DFT results

| Formula | Case | Functional | Remark | Net spin on the atom (in its Voronoi cell) [electrons] | Net s spin on the atom (in its PAW sphere) [electrons] | Net p spin on the atom (in its PAW sphere) [electrons] | Net d spin on the atom (in its PAW sphere) [electrons] |
|---|---|---|---|---|---|---|---|
| 4H-SiC | defect pair of the hydrogen interstitial and a silicon antisite on the carbon site, 4H polytype, charge 0, spin 1/2, on the hexagonal site of C, about Cs symmetry, nucleus: Si with 3 C at 1.85 to 1.88 Å and 1 Si at 2.19 Å, 3.81 Å from the atom with the most spin | HSE06 | this charge is never the stable one | 0.137 | 0.016 | 0.067 | 0.005 |